At the r²SCAN level, the (100) SrZn2GeSi surface [I4mm, #107] (4.3 Å thin film) shows a workfunction of 3.36 eV.
At the r²SCAN level, Y5InSe4 [I4/m, #87] shows a theoretical electronic band gap of 0.00 eV.
According to r²SCAN, the (110) IrNi5 surface [C2/m, #12] (12.8 Å thin film) has a mean density of states in a window of roughly ±0.2 eV centred on E_F of 1.069 states/eV per atom, a spin polarisation of the electronic states near the Fermi level of -64.99 % and a largest local magnetic moment (spin contribution) of 0.963 μ_B.
According to BEEF-vdW, the (10-10) Hf2RuAl3 surface [P6_3/mmc, #194] (9.0 Å thin film) has a mean density of states in a window of roughly ±0.2 eV centred on E_F of 0.828 states/eV per atom.
According to GGA-PBEsol, a neutral Sc-on-Ir antisite in Sc4IrAl3 [Pmmm] (32-atom cell) has a mean density of states in a window of roughly ±0.4 eV centred on E_F of 0.626 states/eV per atom.
According to GGA-PBEsol, Ba2SH2 [P-3m1, #164] has a minimum optical phonon frequency ω_min at the Γ point (imaginary modes negative) of 71.91 cm⁻¹, a one-third of the trace of the high-frequency dielectric tensor of 4.392, an orientationally averaged refractive index in the long-wavelength limit of 2.096 and a signed birefringence (n_ε − n_ω) of 0.014.
At the r2SCAN+rVV10 level, a sheet of SiBiTe3 [P-31m] (2 layers) shows a m_h* (harmonic average over directions) of 0.658 m_e.
According to HSE, the (001) surface of VOF [P41212] (7.6 Å film) has a largest local magnetic moment (spin contribution) of 1.663 μ_B.
At the SOGGA level, the (100) Cs2TlCl5 surface [I4mm, #107] (19.3 Å thin film) shows an electron affinity of 4.64 eV.
According to r²SCAN, the (001) surface of K2Ag2GeSe4 [Fddd] (10.7 Å film) has an E_vac − E_VBM of 4.93 eV.
According to HSE, the neutral Ir self-interstitial in Mg3Y3IrPt2 [P31m, #157] (27-atom supercell, referenced to the pure elements) (remark: doubtful: it includes the strain energy of another functional's geometry) has a ΔE_f of 1.64 eV.
According to r²SCAN, the (100) BaVNiP2 surface [I-4m2, #119] (3.9 Å thin film) has an E_vac − E_VBM of 4.05 eV.
According to HSE, P substituting for O (site 4 of 4) in K6CuSi2O8 [P-1] (1 in 16) (remark: doubtful: two programs disagree under PBEsol) has a substitution energy E_sub of 5.32 eV.
According to r²SCAN, the (100) Ni2ZrGe2 surface [P4/nmm, #129] (3.8 Å thin film) has a workfunction of 4.52 eV.
At the r2SCAN+SOC level, RhCu6Ag2 [Imm2, #44] shows a mean density of states in a window of roughly ±0.4 eV centred on E_F of 0.432 states/eV per atom.
At the r2SCAN+SOC level, the (100) surface of LaRu2GeSi [I4mm] (6.3 Å film) (remark: doubtful: it includes the strain energy of another functional's geometry) shows a surface energy σ of 2.02 J/m^2.
At the HSE level, ordered KRhSe0.5S1.5 [Cm, #8] shows a ΔE_f of -0.95 eV/atom.
At the r2SCAN+D3(BJ)-ATM level, a vanadium substitutional on Nb in LiNbTe2 [P6_3/mmc, #194] (1/8 substitution) shows a theoretical largest E_g near the Fermi energy of 0.492 eV and a theoretical energy of the lowest unoccupied state relative to the highest occupied state of 0.492 eV.
According to HSEsol, the (100) surface of RbLiCl2 [Cmcm] (4.1 Å film) has a theoretical electronic band gap of 5.97 eV.
At the PBEsol+DMFT level, a Br substitutional on O (1-fold site) in BaTiV2O8 [P-3m1, #164] (1/24 substitution) shows a max. long-lived d moment (PM state) of 0.830 μ_B and a maximum equal-time d-shell moment of 1.614 μ_B.
According to r²SCAN, ordered In0.25Al0.75As0.25P0.75 [Pmm2, #25] has a transverse acoustic velocity v_T in polycrystalline form of 3.662 km s⁻¹ and a Debye temperature Θ_D from the average sound velocity of 431.1 K.
According to GGA-PBEsol, the (010) surface of YSc4Hf [Amm2] (9.8 Å film) has a workfunction of 3.13 eV.
At the GGA-PBEsol level, ordered Mn3Si0.5Ge1.5 [R3m, #160] shows a net magnetic moment μ of 0.60 μB per atom.
According to OFR2, NbRh [P4/mmm, #123] has a mean density of states in a window of roughly ±0.4 eV centred on E_F of 0.883 states/eV per atom.
According to HSE03, the (001) CaPdIn2 surface [Cmcm, #63] (3.9 Å thin film) (remark: doubtful: it includes the strain energy of another functional's geometry) has a surface energy σ of 1.07 J/m^2.
At the HSE level, a neutral vacancy on the Ti sublattice in Zr3Ti3Ge2Si [P31m, #157] (27-atom supercell, referenced to the pure elements) (remark: doubtful: it includes the strain energy of another functional's geometry) shows a ΔE_f of 3.48 eV.
According to r²SCAN, the (100) ordered W0.5Mo0.5C surface [Imm2, #44] (5.8 Å thin film) has a surface energy σ of 3.78 J/m^2.
At the HSE level, AlB2-type ZrB2 shows a mean density of states in a window of roughly ±0.4 eV centred on E_F of 0.089 states/eV per atom.
At the DFT-LDA level, Mg6In2N [P4/mmm, #123] shows a mean density of states in a window of roughly ±0.4 eV centred on E_F of 0.328 states/eV per atom.
At the HSE level, a neutral vacancy on the Na sublattice in NaBe4As3 [R-3m, #166] (32-atom supercell, referenced to the pure elements) (remark: doubtful: it includes the strain energy of another functional's geometry) shows a ΔE_f of 1.94 eV.
According to WC, the (100) Zr2AuAl2 surface [P4/mbm, #127] (16.4 Å thin film) (remark: doubtful: it includes the strain energy of another functional's geometry) has a surface energy σ of 2.06 J/m^2.
At the GFN1-xTB (tight binding) level, ordered AlP0.5As0.5 [P4/mmm, #123] shows a K_0 of 89 GPa.